Calculated properties

We ran optB88-vdW on IrPd2NiSi4 [Pm] and found that its N(E) within ~0.4 eV of E$_F$ is 0.250 states/eV per atom. When BaTa$_2$S$_6$ [C2/m] is calculated with PBEsol, the average volume per atom is 26 Å^3/atom.